Calculations on a 2D form of Hf2S3Se with revTPSS yield an electron affinity of 5.11 eV. With PBE, we obtain for a 2D form of HfSn3S4Se4 (remark: doubtful) an electron affinity of 5.75 eV. With r²SCAN, we obtain for a 2D form of platinum ditelluride an electron affinity of 4.09 eV. With PBE, we obtain for a sheet of VS2 (on the lattice of NbS2) an electron affinity of 5.87 eV. Calculations on a 2D form of MoWS4 with PBEsol yield an electron affinity of 4.01 eV. With LDA, we obtain for a 2D form of Zr2S3Se an electron affinity of 5.52 eV. With HSE06, we obtain for a sheet of BiSbS3 (on the lattice of BiSbSe3) (remark: doubtful) an electron affinity of 5.46 eV. Calculations on a 2D form of tungsten ditelluride (ΔL/L_0 = +1.6% along the in-plane direction orthogonal to a shortest lattice vector, other dimensions clamped) with r2SCAN+rVV10 yield an electron affinity of 3.84 eV. Calculations on a 2D form of arsenic triiodide with HSE06@PBE yield an electron affinity of 3.57 eV. With HSE06, we obtain for a sheet of MoSeTe (remark: doubtful: the step to a band edge, which was taken from another method's bands, may not hold here) an electron affinity of 3.94 eV. With r²SCAN, we obtain for a sheet of W2SSe3 (+3% uniaxial strain in its plane, at right angles to a shortest lattice vector, other dimensions held) (remark: doubtful) an electron affinity of 3.86 eV. Calculations on a 2D form of gallium(II) sulfide with PBE+D3(BJ) yield an electron affinity of 3.41 eV.